First-principles data

| Crystal | Symmetry | Functional | Result |
|---|---|---|---|
| Cs3La2PaS6 | C2/m | r2SCAN+rVV10 | Pa-site μ$_{spin}$ magnitude (incl. SOC) 0.90 Bohr magnetons |
| Y$_{2}$HfCo$_{9}$ | R$\bar{3}$m | r2SCAN | Y-site μ$_{spin}$ magnitude (incl. SOC) 0.28 Bohr magnetons; Hf-site μ$_{spin}$ magnitude (incl. SOC) 0.39 Bohr magnetons; total m$_{s}$ (with SOC) 11.63 μB per formula unit |
| SrPu(PO4)2 | C2/m | r2SCAN+U | Pu-site μ$_{spin}$ magnitude (incl. SOC) 3.40 Bohr magnetons; total m$_{s}$ (with SOC) 3.85 μB per formula unit |
| TiNi$_{5}$Pt$_{6}$ | C2/m | r2SCAN | Ti-site μ$_{spin}$ magnitude (incl. SOC) 0.16 Bohr magnetons; Pt-site μ$_{spin}$ magnitude (incl. SOC) 0.24 Bohr magnetons; total m$_{s}$ (with SOC) 5.22 μB per formula unit |
| Ba$_{2}$CuUS$_{5}$ | Cmc2$_{1}$ | r2SCAN+rVV10 | U-site μ$_{spin}$ magnitude (incl. SOC) 1.10 Bohr magnetons |
| TlCuInF$_{6}$ | Imma | r2SCAN+U | Cu-site μ$_{spin}$ magnitude (incl. SOC) 0.81 Bohr magnetons |
| ScMgNiIr | F$\bar{4}$3m | r2SCAN | Ni-site μ$_{spin}$ magnitude (incl. SOC) 0.37 Bohr magnetons; total m$_{s}$ (with SOC) 0.16 μB per formula unit |
| NpTe2I2 | C2/m | r2SCAN+rVV10 | Np-site μ$_{spin}$ magnitude (incl. SOC) 3.33 Bohr magnetons |